Calculated properties

zircon-type HfO4Si, (Si_{Hf}–v_{O}) defect complex, defect charge -2, C1 point symmetry / r2SCAN / average Si–O bond length over 2 bonds to the defect Si 1.879 Å / total spin moment m_spin 0 Bohr magnetons
HfO2 (space group Pca21), Si on Hf's site, charge 0, C1 symmetry / PBEsol at r2SCAN's lattice / mean Si–O distance over 2 neighbors of the defect Si atom in a 96-site cell with one k-point 1.775 Å